Simulation summary

When a surface Ta atom (bonded to 4 N, and to O of the adsorbate; level with the adsorbate-free surface's top heavy atom) beside reacted O3 (split into 3 × O (on Ta)) on bare cubic TaN(100), distorted (coverage 0.65 per nm²) is calculated with RPBE ΔSCF on r2SCAN+rVV10 geometries (remark: its lab check passed, but had no case like this; the thin slab distorts; the surface is metastable, as it has a lower form; the slab is probably too thin, so it may be 0.4 eV off; its calibration, in a metal, may not carry over; other products may be lower), the core-level Ta 4f7/2 binding energy (from the Fermi level, calibrated to one measured line) is 24.18 eV.